First-principles data

Compound & Case & Functional & Remark & Nearest-neighbour Cu–C distance across the interface [Å] & Nearest-neighbour Cu–Si distance across the interface [Å] \\
\hline
coincidence interface of Cu(111) with C-terminated 3C-SiC(-1-1-1) & surface cell ratio 13:9, misorientation 13.9°, ε1 = -1.4% and ε2 = -1.4% in SiC & r²SCAN & an idealized interface & 1.98 & 2.51 \\